hexagonal GaInNi2O5 (space group P63/mmc, hexagonal) by r²SCAN+U -> calculated direct band gap 1.40 eV
tetragonal Cu2FeMg (space group P4/nmm, tetragonal) by r²SCAN -> E_f 0.0 eV atom⁻¹
ErYSeO6 (space group P312) by r²SCAN+rVV10 -> density ρ 6.30 g cm⁻³, decomposition energy (negative if stable) 184 meV per atom
orthorhombic Pd2Te (space group Pnma, orthorhombic), (001) surface plane by r²SCAN -> electron work function 4.7 eV
triclinic AlGaMnTe4 (space group P-1, triclinic) by r²SCAN+rVV10 -> bulk modulus 19 GPa
Fe3Al2 (space group I41/amd) by revTPSS -> density ρ 6.26 g cm⁻³, DOS at the Fermi level 0.82 per eV per atom
orthorhombic In2MgCaO5 (space group Pbam, orthorhombic) by r²SCAN -> magnetization M 0.0 Bohr magnetons per atom
trigonal MgY2O4 (space group P-3m1, trigonal) by r²SCAN -> magnetization M 0.0 Bohr magnetons per atom